Computed values

At the HSE06 level, CaNi3Al2 (P6/mmm) (at 2 GPa) (remark: doubtful) shows a density of states within about 0.2 eV of the Fermi level of 0.232 states/eV per atom.
At the PBEsol+DMFT level, La2 Ni1 Sb1 (Amm2, #38) shows a largest lasting moment of a d shell in the paramagnet of 0.106 μB, a largest instantaneous moment of a d shell of 1.025 μB and a mass enhancement of the quasiparticles of 1.148.